Simulation summary

## BiGeSbO6 (space group P312, no. 149)
r²SCAN results
k²_max (thickness-shear mode): 0.5 %
thin-film piezo coefficient e31f (max.): 0.42 C/m2
maximum energy harvesting figure of merit: 0.91 GPa

## LiCaBi (space group Pnma, no. 62)
r²SCAN+rVV10 results
average on-site force constant of Li: 39 N/m
average on-site force constant of Ca: 56 N/m
average on-site force constant of Bi: 76 N/m

## YAuGe (space group P63mc, no. 186), hole transport
HSE06 + spin-orbit coupling results
Seebeck coefficient S at T = 600 K and doping concentration 1e+18 cm⁻³: -25 μV/K
Seebeck coefficient S at T = 600 K and doping concentration 1e+19 cm⁻³: -23 μV/K
Seebeck coefficient S at T = 600 K and doping concentration 1e+20 cm⁻³: -6 μV/K

## thulium disilicate (space group C2/m, no. 12), electron carriers
HSE results
Seebeck coefficient S at T = 900 K and doping concentration 1e+18 cm⁻³: -544 μV/K
Seebeck coefficient S at T = 900 K and doping concentration 1e+19 cm⁻³: -348 μV/K
Seebeck coefficient S at T = 900 K and doping concentration 1e+20 cm⁻³: -164 μV/K

## SrMn2(PO4)2 (space group R-3, no. 148)
r²SCAN+U results
√⟨u_c²⟩ of Sr at 298 K: 0.097 Å
root-mean-square displacement of strontium perpendicular to the c axis at 298 K: 0.124 Å
√⟨u_c²⟩ of Mn at 298 K: 0.105 Å
root-mean-square displacement of manganese perpendicular to the c axis at 298 K: 0.079 Å
√⟨u_c²⟩ of P at 298 K: 0.081 Å
root-mean-square displacement of phosphorus perpendicular to the c axis at 298 K: 0.068 Å

## HfSnSi2O7 (space group C2, no. 5), electron carriers
r²SCAN + spin-orbit coupling results
Seebeck coefficient S at T = 300 K and doping concentration 1e+18 cm⁻³: -540 μV/K
Seebeck coefficient S at T = 300 K and doping concentration 1e+19 cm⁻³: -343 μV/K
Seebeck coefficient S at T = 300 K and doping concentration 1e+20 cm⁻³: -160 μV/K
Seebeck coefficient S at T = 300 K and doping concentration 1e+21 cm⁻³: -46 μV/K

## barium metatantalate (space group C2/m, no. 12), 600 K
r²SCAN results
median group velocity vg of the heat carriers in the most thermally resistive direction: 1.5 km s⁻¹
median τ of heat-carrying phonons along the direction of lowest κ: 6.8 ps

## La2FeAlO6 (space group R-3, no. 148), 600 K
r²SCAN+U results
intragranular κ_lat along the a axis (grain size 100 nm): 2.0 W m⁻¹ K⁻¹
lattice thermal conductivity κL of an individual 100 nm crystallite along the b axis: 2.0 W m⁻¹ K⁻¹
lattice contribution to the thermal conductivity along c within one grain of size 100 nm: 2.2 W m⁻¹ K⁻¹